Calculated properties

When charge-compensated Sc-doped HfO2, space group Pbcn (No. 60), 6.25% cation-site doping, 1.56% of O sites vacant (clamped to the polar phase's (111) plane at +3% biaxial strain, in its own lowest orientation, one quasi-random Hf30Sc2O63 cell) is calculated with HSE06 on r²SCAN+rVV10 geometries (remark: not checked against measurements), the highest filled level relative to the polar Pca21 film's (aligned at the anions) is -0.31 eV and the lowest empty level relative to the polar Pca21 film's (aligned at the anions) is -0.08 eV.
We ran transition-state theory on RPBE on a single Sb adatom at a close-packed step of fcc Co(100) (remark: the same calculation in r2SCAN+rVV10 missed its lab check on barriers) and found that its rate per path of hopping along the step's foot (25 °C) is 1.5e+07 s⁻¹, its rate per path of hopping along the step's foot (100 °C) is 1.6e+08 s⁻¹, its rate per path of hopping along the step's foot (250 °C) is 2.5e+09 s⁻¹ and its rate per path of hopping along the step's foot (400 °C) is 1.1e+10 s⁻¹.
When TiI4/SiH2I2 thermal ALD of TiSi2 on Si/Ti-terminated C54-TiSi2(131) (a < b < c axes) (doses: 10 Pa for 2 s then 100 Pa for 10 s, with 5 s purges) is calculated with a mean-field microkinetic model on rev-vdW-DF2 (worse than guessing on published processes) (remark: this model missed its lab check; some by-products' volatility is assumed; saturation is unsure, as dense layers rebuild the surface; by-products leave only because the model's crowding weakens their binding; self-limited growth), the net Si growth per cycle (400 °C) is 4.7 atoms/nm² and the net Ti growth per cycle (400 °C) is 2.4 atoms/nm².
When the Mn_i defect in ferroelectric orthorhombic hafnium dioxide is calculated with r²SCAN with HSE06 band edges (remark: a lower state may be missing; such peaks were too low in GaN), the emission peak if radiative (electron capture at charge +3) is 2.51 eV.
We ran DFT-r2SCAN on the Ag_i defect in HfB2 (hafnium diboride) (P6/mmm) (remark: not checked against measurements; may not be converged with the cell's size; it pushes an atom of B off its site) and found that its solution energy (against bulk Ag) is 10.81 eV.
When one H atom on free-standing monolayer h-BN, single B vacancy with 3 rim atoms replaced by O is calculated with r²SCAN+rVV10 (remark: the atom probably desorbs more easily than it passes), the zero-point correction to the barrier to pass through the sheet from where it lands is 0.14 eV.
We ran r²SCAN+rVV10//rev-vdW-DF2 on bond scission in SiHBr3* yielding SiHBr2* + Br* on Si-terminated HfSi(210) (axes chosen so that b < c < a) (remark: not checked against measurements) and found that its reaction energy (each species adsorbed separately) is -0.95 eV.
When diffusion of the pair of substitutional Sb and a vacancy on Si sites along the (103)[010] symmetric tilt grain boundary in C11b WSi2 is calculated with DFT-r2SCAN (remark: not checked against measurements), the migration barrier (along [010]) is 1.83 eV, the migration barrier (along [-301]) is 2.61 eV, the migration barrier in the easiest direction minus the bulk's is 0.77 eV and the migration barrier in the easiest direction minus the bulk's, plus the segregation energy is -0.43 eV.
We ran r²SCAN molecular dynamics on one impact of a neutral 25 eV Ar atom on Si(111) carrying a monolayer of CH3, one on every top Si (incident along the normal, aimed at a point 0.1 Å from the highest Si atom, on a line that passes 0.96 Å from H 2.3 Å above the top and 0.99 Å from H 2.3 Å above the top, slab at 0 K, depths below the host's highest atom, negative above it) (remark: one trajectory, not a mean) and found that its kinetic energy of the projectile (at 1.2 fs) is 25.01 eV, its kinetic energy of the projectile (at 7.1 fs) is 24.75 eV, its kinetic energy of the projectile (at 13.1 fs) is 22.38 eV, its kinetic energy of the projectile (at 19.8 fs) is 13.17 eV, its kinetic energy of the projectile (at 31.5 fs) is 2.32 eV and its kinetic energy of the projectile (at 72.1 fs) is 0.40 eV.
When a regular Si-Si bond with an added S atom near the Si4O5N2/Si(001) interface (1.0 Å into the Si from interface 1) is calculated with DFT-HSE06 (remark: one site in one model), the net spin moment (charge state 0) is 0.00 μB, the length of the S atom's shortest bond, to Si (charge state 0) is 2.110 Å and the intrinsic atomic orbital (IAO) charge of the S atom (charge state 0) is -0.40 e.
When the O_i-Hf_Al complex in α-aluminium oxide (in its lowest form at each charge) is calculated with DD-r²SCAN (remark: not checked against measurements), the relaxation volume (charge -1, Fermi level at the valence band top) is 18.2 Å³, the relaxation volume (charge -1, Fermi level at the conduction band bottom) is 10.1 Å³, the slope of the formation energy with tensile biaxial strain in the (001) plane (charge -1, Fermi level at the valence band top) is -600 meV/%, the slope of the formation energy with tensile strain under uniaxial stress along [100] (charge -1, Fermi level at the valence band top, minimum over orientations) is -268 meV/% and the slope of the formation energy with tensile strain under uniaxial stress along [100] (charge -1, Fermi level at the valence band top, maximum over orientations) is -176 meV/%.
We ran HISS + one-dimensional multiphonon theory with HSE06 coupling on the H_i defect in tungstenite (tungsten disulphide) (P63/mmc) (net spin 0 μB at charge +1 and 1 μB at charge 0, in a metastable form at charge +1) (remark: one vibration describes it poorly; from an extrapolated curve; near or past the s-wave limit, so it only shows fast capture; such values missed their lab check badly, and real capture can be far faster) and found that its direct multiphonon capture cross-section at 300 K (electron capture at charge +1) is 2.7e-13 cm².
When the Nb_In defect in Al3As4In (P-43m) (an ordered alloy) is calculated with DFT-r2SCAN, the distance from the Nb atom to its nearest neighbour, As (charge +2) is 2.51 Å, the displacement of the Nb atom from the lattice site (charge +2) is 0.02 Å, the distance from the Nb atom to its nearest neighbour, As (charge +1) is 2.54 Å, the displacement of the Nb atom from the lattice site (charge +1) is 0.01 Å, the distance from the Nb atom to its nearest neighbour, As (charge 0) is 2.57 Å and the displacement of the Nb atom from the lattice site (charge 0) is 0.01 Å.
We ran transition-state theory on RPBE with rev-vdW-DF2's prefactor on a F adatom on bare RuO2(110) (remark: the same calculation in r2SCAN+rVV10 missed its lab check on barriers; the slab's magnetism may be an artefact) and found that its rate per path of hopping in the easiest direction (25 °C) is 2.9e-05 s⁻¹, its rate per path of hopping in the easiest direction (100 °C) is 0.083 s⁻¹, its rate per path of hopping in the easiest direction (250 °C) is 730 s⁻¹ and its rate per path of hopping in the easiest direction (400 °C) is 110000 s⁻¹.
We ran DFT-HSE06 on the F_i-Sc_Ga complex in wurtzite gallium(III) nitride (P63mc) (net spin 1 μB at charge 0 and 0 μB at charge -1) (remark: one charge is never the lowest (negative U)) and found that its mass-weighted displacement ΔQ between the charge states (0/-1) is 5.39 amu^½ Å and its largest displacement of an atom between the charge states (0/-1) is 0.60 Å.
We ran DFT-r2SCAN on an ordinary near-interface O atom in the SiO2/Si(110) system (1.0 Å into the amorphous SiO2 from interface 2, total charge +1, reaction: H in a bond of the channel → H on the interface's O) (remark: one path at one site in one model; not checked against measurements) and found that its forward barrier is 1.55 eV, its reverse barrier is 1.55 eV and its reaction energy (final less initial state) is 0.00 eV.
We ran RPBE//rev-vdW-DF2 on the surface reaction RhCl2_ads → RhCl_ads + Cl_ads on Rh(211) with 3.7 × 10¹⁴ cm⁻² of preadsorbed P (1.07 nm² cell) (remark: this method puts whole depositions too far uphill) and found that its reaction energy (each species adsorbed separately) is -0.59 eV.
We ran rev-vdW-DF2//r²SCAN+rVV10 on the reaction Ge2H5* → GeH2* + GeH3* (decomposition of an adsorbed fragment; the group's GeH3 moves to a surface Si atom that is three or more bonds from its site, and its Ge atom bonds to a surface Ge atom that is two bonds from its site) at the two atoms of one dimer (Si-Ge2H5 and Si-H) on otherwise clean pseudomorphic Si0.5Ge0.5(001)-2×1 on Si (−2.0% in-plane strain) (2.36 nm² cell) (remark: not checked against measurements; a bare dimer is flat rather than buckled in some state; a state with two lone dangling bonds may have a lower, spin-polarized form; its electronic state is in doubt; one random arrangement of the alloy; other bonds change too; the surface rearranged as it relaxed) and found that its reaction energy is 0.39 eV.
When wurtzite ZnO with Na on 25% of the cation sites and B on 25% of the cation sites (stress-free, one quasi-random Zn24Na12B12O48 cell) is calculated with r²SCAN+rVV10 (remark: not checked against measurements), the electromechanical coupling kt² is 12.4 %.
We ran HSE06 on r²SCAN geometries on an O atom (bonded to 2 In and 2 Ga; 2.70 Å from the defect) at an O vacancy holding two H (charge 0; as two H on metals; the missing O was bonded to 4 In; nearest metals In at 2.1 Å, In at 2.2 Å, In at 2.3 Å, In at 2.4 Å and Ga at 3.2 Å) in amorphous 4:1:1 indium-gallium-zinc oxide (remark: such values missed their lab check; a learned potential made the glass) and found that its quadrupole coupling C_Q of ¹⁷O is 4.33 MHz.
We ran transition-state theory on PBEsol on one adsorbed Pd atom at a close-packed step edge of Pd(100) (remark: the same calculation in r2SCAN+rVV10 missed its lab check on barriers) and found that its rate per path of descending the step by a hop (25 °C) is 3.2e-07 s⁻¹, its rate per path of descending the step by a hop (100 °C) is 0.0021 s⁻¹, its rate per path of descending the step by a hop (250 °C) is 46 s⁻¹ and its rate per path of descending the step by a hop (400 °C) is 12000 s⁻¹.
When the O primary knock-on atom (PKA) in InGaZnO4 (IGZO) (layered, Ga/Zn-ordered structure, axes b < a < c, bonded to 1 Ga and 3 In, 182-atom cell at 0 K, kicked about 3° off [001], 56° from pointing at a bonded neighbour, on a line that passes 1.7 Å from the O atom 4.5 Å ahead, one trajectory after a recoil of 15.7 eV) is calculated with r²SCAN molecular dynamics (remark: may be off, as a trajectory didn't conserve energy well), the kinetic energy of the struck atom (at 2.45 fs) is 14.93 eV, the kinetic energy of the struck atom (at 4.09 fs) is 13.85 eV, the kinetic energy of the struck atom (at 5.76 fs) is 12.54 eV, the kinetic energy of the struck atom (at 8.37 fs) is 10.47 eV, the kinetic energy of the struck atom (at 12.2 fs) is 8.01 eV and the kinetic energy of the struck atom (at 18.96 fs) is 5.18 eV.
We ran r²SCAN on HSE06 geometries on the C_P-C_P complex in ZB indium(III) phosphide (charge +1, spin 1/2, about Cs symmetry, nucleus: P with 4 In at 2.54 to 2.60 Å, 2.56 Å from the atom with the most spin, mean of 2 alike) (remark: this charge is never the stable one) and found that its net spin on the atom (in its Voronoi cell) is 0.049 electrons.
When the reaction Cu(Me-amd)* → Cu(CH3NC(CH3)NCH2)* + H* on Al-terminated θ-CuAl2(001) precovered with 21.9 Cu per nm² (1.46 nm² cell, Me-amd: N,N'-dimethylacetamidinate) is calculated with harmonic transition-state theory on optB88-vdW//rev-vdW-DF2 (remark: the same calculation in rev-vdW-DF2 missed its lab check on clean surfaces' barriers; the surface itself rearranges; the layer rearranges into a lower form than its reference; an adsorbed state may be short-lived; the layer has a lower arrangement that the search missed; counts from the reactant's rearranged layer; the top may be too high, as its layer is in a higher form than the reactant's; the layer is metastable; may be too fast, as any rise to the separated fragments isn't counted), the log10 of the forward rate constant in s⁻¹ (200 °C) is -2.7, the log10 of the forward rate constant in s⁻¹ (300 °C) is 0.0 and the log10 of the forward rate constant in s⁻¹ (400 °C) is 1.8.
When the reactant complex of the gas-phase reaction MoCp2 + SiF(OH)(OSiH3)2 → MoH(OSiF(OSiH3)2)Cp2 (triplet; second reactant: a molecular model of a silanol beside a fluoride; surface modeled: silica) is calculated with PW6B95-D3(BJ)//ωB97X-D3(BJ) (remark: not checked against measurements), the enthalpy at 298 K relative to the separated reactants is -42.0 kJ/mol.
We ran TASK on r²SCAN geometries on MgZnO2 (Pmc21) with 12.5% of the Zn sites occupied by Zr (2.6×10²¹ cm⁻³) (ordered alloy, periodic array of neutral dopants, at the undoped r2SCAN lattice, no spin-orbit coupling) (remark: not checked against measurements; the host is distorted throughout the cell; the valence band edge is ill-defined) and found that its computed mean energy of the impurity band in the gap (above the valence band edge) is 1.98 eV, its computed bottom of the impurity band in the gap (above the valence band edge) is 1.57 eV, its computed top of the impurity band in the gap (above the valence band edge) is 2.17 eV, its filling of the impurity band in the gap is 100 %, its share on Zr of the impurity band in the gap is 2 % and its share on Zr's neighbors of the impurity band in the gap is 2 %.
We ran rev-vdW-DF2 on a stack of α-In2Se3 (fourfold side down), α-In2Se3 (fourfold side up) and α-In2Se3 (fourfold side down) (bottom to top) in AbBcA BaCcB CaAbC stacking (sites lettered from the bottom, anions in capitals) (remark: not checked against measurements; sensitive to the choice of valence shells) and found that its interlayer binding energy (per interface) is 16.49 meV/Å².
We ran DFT-r2SCAN on an O atom (bonded to 4 In; 3.68 Å from the defect) at an O vacancy holding two H (charge +2; as one H on metal and a hydroxyl; the missing O was bonded to 4 In; nearest metals In at 2.0 Å, In at 2.3 Å, In at 2.4 Å, In at 2.9 Å and In at 4.0 Å) in amorphous In2O3 (remark: such values missed their lab check; a learned potential made the glass) and found that its quadrupole coupling C_Q of ¹⁷O is 3.50 MHz and its field-gradient asymmetry η is 0.20.
When the gas-phase ligand-exchange reaction WH2Cl3 + SiH4 → WH3Cl2 + SiH3Cl is calculated with transition-state theory with Eckart tunneling on PBE0-D3(BJ)//ωB97X-D3(BJ) (remark: not checked against measurements; a structure keeps a stray imaginary mode; strong spin-orbit coupling is left out), the log10 of the rate constant in cm³ molecule⁻¹ s⁻¹ (100 °C, high-pressure limit) is -21.3, the log10 of the rate constant in cm³ molecule⁻¹ s⁻¹ (200 °C, high-pressure limit) is -19.8, the log10 of the rate constant in cm³ molecule⁻¹ s⁻¹ (300 °C, high-pressure limit) is -18.7 and the log10 of the rate constant in cm³ molecule⁻¹ s⁻¹ (400 °C, high-pressure limit) is -18.0.
When an O atom (bonded to 4 In; 3.47 Å from the defect) at an O vacancy with one H 2.1 Å away (charge -1; as H on metal; the missing O was bonded to 3 In; the metals nearest to the vacant site are In at 1.7 Å, In at 1.8 Å, In at 2.2 Å, In at 3.6 Å and In at 3.9 Å) in non-crystalline In-Zn oxide of metal composition In:Zn = 5:1 is calculated with DFT-r2SCAN (remark: such values missed their lab check; a learned potential made the glass; the structure isn't a minimum in HSE06; metals trap two of the electrons, and in HSE06 such forms are almost never as stable as charge +1), the quadrupole coupling C_Q of ¹⁷O is 3.56 MHz and the field-gradient asymmetry η is 0.54.
We ran LAK on r²SCAN geometries on an O atom (bonded to 2 Ga and 1 Zn at 1.85 to 2.00 Å) in non-crystalline Ga-Zn oxide of metal composition Ga:Zn = 1:1 (defect-free, quenched sample 8) (remark: such values missed their lab check; a learned potential made the glass) and found that its quadrupole coupling C_Q of ¹⁷O is 5.01 MHz.
When a neutral N atom on Si's site in Cl-covered Si(001)-2×1 (2.36 nm² cell) is calculated with r²SCAN+rVV10 (remark: this method missed its lab check; includes a rearrangement of the surface; other bonds change too; the dopant has lost some of that site's bonds), the segregation energy from the ninth atomic layer to the top atomic layer (negative if favourable) is -0.78 eV.